{"compound": "tetragonal Sr5Ge3", "space_group": "I4/mcm, No. 140", "system": "Ga substituting for Ge (8-fold site), substituted fraction x = 1/12", "method": "r²SCAN", "lattice parameter a [Å]": 8.152, "c lattice constant [Å]": 15.94, "mean dopant-site bond length (CN = 8) [Å]": 3.511, "relative change in mean atomic volume [%]": 0.706}
{"compound": "orthorhombic Mg5Sr2Si3", "space_group": "Cmm2, No. 35", "system": "Y substituting for Sr (12-fold site), substituted fraction x = 1/6", "method": "r²SCAN", "lattice parameter a [Å]": 6.303, "unit-cell parameter b [Å]": 6.312, "c lattice constant [Å]": 11.84, "mean dopant-site bond length (CN = 12) [Å]": 3.424, "relative change in mean atomic volume [%]": -2.035}
{"compound": "cubic manganese metal", "space_group": "I-43m, No. 217", "system": "Ga substitutional (site 4 of 4), substituted fraction x = 1/29", "method": "r²SCAN", "remark": "doubtful: the cells may be in different spin or electronic states, so their differences needn't come from the stated change", "lattice parameter a [Å]": 9.144, "mean dopant-site bond length (CN = 13) [Å]": 2.724, "relative change in mean atomic volume [%]": -8.015}
{"compound": "hexagonal CuLa3GeS7", "space_group": "P63, No. 173", "system": "Ag substituting for Cu, substituted fraction x = 1/4", "method": "r²SCAN", "lattice parameter a [Å]": 10.40, "c lattice constant [Å]": 5.903, "mean dopant-site bond length (CN = 3) [Å]": 2.445, "relative change in mean atomic volume [%]": 0.462}
{"compound": "SrFeCoSi2", "system": "(100) film, about 12 Å thick", "method": "GGA-PBEsol", "lattice parameter a [Å]": 3.954, "unit-cell parameter b [Å]": 10.27, "average nearest-neighbour interatomic distance [Å]": 2.401, "thickness between the outermost atoms [Å]": 10.29}
{"compound": "Sc4AsSb3", "space_group": "Cmmm", "method": "r²SCAN", "lattice parameter a [Å]": 8.198, "unit-cell parameter b [Å]": 11.57, "c lattice constant [Å]": 4.077}
{"compound": "orthorhombic Nb3SiC", "space_group": "Cmcm, No. 63", "method": "r²SCAN", "lattice parameter a [Å]": 3.334, "unit-cell parameter b [Å]": 10.41, "c lattice constant [Å]": 8.288}
{"compound": "Y2CoAl", "space_group": "P4/mmm", "method": "r²SCAN", "lattice parameter a [Å]": 3.480, "c lattice constant [Å]": 7.198}
{"compound": "tetragonal Hg4S2SeTe", "space_group": "I-42m, No. 121", "system": "Bi substituting for Te, substituted fraction x = 1/4", "method": "r²SCAN", "lattice parameter a [Å]": 6.121, "c lattice constant [Å]": 12.55, "mean dopant-site bond length (CN = 4) [Å]": 2.817, "relative change in mean atomic volume [%]": 0.439}
{"compound": "orthorhombic SnNi2Sb", "space_group": "Pmmn, No. 59", "system": "Al substituting for Sb, substituted fraction x = 1/8", "method": "r²SCAN", "lattice parameter a [Å]": 3.936, "unit-cell parameter b [Å]": 5.039, "c lattice constant [Å]": 6.781, "mean dopant-site bond length (CN = 6) [Å]": 2.539, "relative change in mean atomic volume [%]": -1.131}
{"compound": "monoclinic In2PAs", "space_group": "Cm, No. 8", "system": "Se substituting for P (site 1 of 4), substituted fraction x = 1/8", "method": "r²SCAN", "lattice parameter a [Å]": 14.19, "unit-cell parameter b [Å]": 4.277, "c lattice constant [Å]": 14.79, "mean dopant-site bond length (CN = 4) [Å]": 2.744, "relative change in mean atomic volume [%]": 1.963}
{"compound": "tetragonal NiK2Br5", "space_group": "I4mm, No. 107", "system": "Te substituting for Br (5-fold site), substituted fraction x = 1/20", "method": "r²SCAN", "lattice parameter a [Å]": 7.561, "c lattice constant [Å]": 9.272, "mean shortest interatomic distance from the doping site [Å]": 2.560, "relative change in mean atomic volume [%]": 2.493}